DFT results

We ran r2SCAN+U on huntite-type samarium iron borate (10-11) (O-terminated, with O and Fe beneath, from the bulk band edges) (remark: 4f levels left out) and found that its CBM depth below vacuum is 4.79 eV. When Cu3Ag4F10 (103) in No. 139 (F-terminated, with Ag, F and CuF beneath) is calculated with r2SCAN, the workfunction is 5.72 eV. When a Sn-site vacancy (VSn) in kesterite SnZnCuAgSe4 is calculated with r2SCAN+rVV10 with HSE06 band edges (remark: further charges may be stable), the zero-phonon line energy E_ZPL for capture of an electron by the defect with charge +1 is 0.45 eV, the structural relaxation energy after a defect of charge +1 captures an electron is 0.50 eV, the ⟨ħω⟩ (e⁻ capture, initial q = +1) is 9 meV, the S (Huang–Rhys, lower bound) for e⁻ capture at q = +1 is 56.4 and the classical barrier height Eb for radiationless electron capture at defect charge +1 is 0.00 eV. We ran r2SCAN+rVV10 on the (001) surface of CdZn3Se4 in Amm2 (ending in half a plane of Zn over Se, from the bulk band edges) and found that its ionisation energy is 5.63 eV. When the (001) surface of B-Ta2O5 in C2/c (ending in O over O) is calculated with r2SCAN, the E_surf is 1.23 J/m2. We ran r2SCAN with HSE06 band edges on Cl at the O position (ClO) in BiScO3 (bismuth scandium oxide) in No. 161 (remark: further charges may be stable) and found that its FWHM at 300 K of the luminescence from hole capture by a centre of charge -1 is 0.53 eV. We ran r2SCAN on GaPt3 (101) in No. 140 (Pt-terminated, with PtGa beneath) and found that its mean in-plane tensile surface stress is 3.2 N/m. We ran r2SCAN with HSE06 band edges on N on O's site in CaGaO(BO3) in Ccc2 (site 8d at 0.2 0.36 0.32) and found that its emission linewidth at 300 K for electron capture by the 0 charge state is 0.82 eV.